Computed values

TiNb2 (P-3m1) by DFT-PBE -> average DOS within approximately ±0.2 eV of the Fermi level 1.476 states/eV per atom, average electron speed at the Fermi level 2.720 10⁵ m/s